DFT results

formula	symmetry	case	method	result
Al2CTe	R3m	(11-20)-oriented surface, film thickness 5.4 Å	PBE	calculated smallest direct gap 0.235 eV
AlCu	P4/mmm	(110)-oriented surface, film thickness 6.0 Å	PBEsol	density of states within about 0.2 eV of the Fermi level 0.348 states/eV per atom
ordered Hg0.5Mg0.5Te	R3m	(11-20)-oriented surface, film thickness 9.2 Å	r2SCAN	electron affinity 4.0 eV
Ge5Si	Imm2	(010)-oriented surface, slab thickness 18.1 Å, H-passivated	HSE06@PBE	calculated band gap 1.0 eV